Simulation summary

Calculations on C$_{6}$H$_{6}$AlIO$_{2}$ (P$\bar{1}$, #2) (at 1 GPa) with r2SCAN+D3(BJ) (remark: doubtful) yield an effective mass of electrons of 3.46 m_0.